* WSiO4 (space group I4_1md), Imm2-ordered: CHGNet 0.3.0 (machine-learned potential) (remark: doubtful: a label or description may not fit the structure that was computed) energy per atom referenced to the I41md atomic arrangement -0.010 meV per atom
* GeSnC (space group Imma): optB86b-vdW (remark: doubtful: it includes the strain energy of another functional's geometry) energy per atom referenced to the I41md atomic arrangement -152.9 meV per atom
* AlPtO4 (space group Cmmm): OFR2 (remark: doubtful: it includes the strain energy of another functional's geometry) energy per atom referenced to the I41md atomic arrangement 16.28 meV per atom
* SnZrO4 (space group P-42_1m): MACE-MPA-0+D3(BJ) (machine-learned potential) energy per atom referenced to the I41md atomic arrangement -9.755 meV per atom
* AlIrO4 (space group Cmmm): AM05 (remark: doubtful: it includes the strain energy of another functional's geometry) energy per atom referenced to the I41md atomic arrangement 51.72 meV per atom
* VTiO4 (space group Cmmm): r²SCAN (remark: doubtful: it includes the strain energy of another functional's geometry) energy per atom referenced to the I41md atomic arrangement 15.79 meV per atom
* VGeO4 (space group Pmmn): LDA+U (remark: doubtful: it includes the strain energy of another functional's geometry) energy per atom referenced to the I41md atomic arrangement -0.394 meV per atom
* IrTiO4 (space group Pmmm): optB88-vdW (remark: doubtful: it includes the strain energy of another functional's geometry) energy per atom referenced to the I41md atomic arrangement -18.71 meV per atom